Q: What does r2SCAN give for an As-for-Se substitution (6-fold site) in a sheet of ordered Sb2S0.5SeTe1.5 (sublattice concentration 1/4) (remark: doubtful)?
A: The net spin moment of the cell is 0.336 μB and the largest spin moment on one atom is 0.061 μB.

Task: estimate the PBEsol result for a neutral Zn-site vacancy (site 5 of 5) in ordered ZnS0.8Se0.2 (Cm) (30 atoms/cell) (remark: doubtful).
Answer: net spin moment of the cell 0.460 μB and largest spin moment on one atom 0.062 μB

Q: What does r2SCAN give for a neutral P-site vacancy (site 1 of 7) in GaAl6P7 (Cm) (42 atoms/cell)?
A: The net spin moment of the cell is 1 μB and the largest spin moment on one atom is 0.072 μB.

Task: estimate the PBEsol result for a Cu-for-Zn substitution in ZnF2 (zinc fluoride) (Pbcn) (25% Cu doping).
Answer: net spin moment of the cell 1 μB and largest spin moment on one atom 0.719 μB

Q: What does revPBE give for neutral In on the Sb site in ordered InAs0.5Sb0.5 (P3m1) (36-atom supercell at +1% (0001) epitaxial strain) (remark: doubtful)?
A: The net spin moment of the cell is 0.229 μB and the largest spin moment on one atom is 0.056 μB.

Q: What does RPBE give for a neutral Ti vacancy in BaTiO3 (Amm2) (under -1.6% of biaxial strain in the (001) plane, 30-atom cell)?
A: The net spin moment of the cell is 3.985 μB and the largest spin moment on one atom is 0.393 μB.

Q: What does PBE+D3(BJ) give for a Sn-for-Al substitution (site 2 of 3) in ordered Ga0.5Al1.5O3 (R3) (16.7% Sn doping) (remark: doubtful)?
A: The net spin moment of the cell is 0.440 μB and the largest spin moment on one atom is 0.324 μB.

Task: estimate the PBE result for P substituting for O in SrCaO2 (R-3m) (1 in 14).
Answer: net spin moment of the cell 1 μB and largest spin moment on one atom 0.778 μB

Task: estimate the PBEsol result for a Cl-for-O substitution in tetragonal zirconium dioxide (sublattice concentration 1/16).
Answer: net spin moment of the cell 0.999 μB and largest spin moment on one atom 0.321 μB

Task: estimate the PBE result for Sb substituting for Mg in SrMg2N2 (P-3m1) (5.56% Sb) (remark: doubtful).
Answer: net spin moment of the cell 0.405 μB and largest spin moment on one atom 0.017 μB

Q: What does LDA give for a Se-for-Cl substitution in ordered KCl0.5Br0.5 (R-3m) (25% Se doping)?
A: The net spin moment of the cell is 1 μB and the largest spin moment on one atom is 0.473 μB.

Task: estimate the mBJ result for Pb substituting for Al (next to 4 As) in InAl2As2Sb (Imm2) (1 in 10) (remark: doubtful: the moment doesn't fit the electron count, so bands are partly filled on this k-mesh).
Answer: net spin moment of the cell 0.750 μB and largest spin moment on one atom 0.075 μB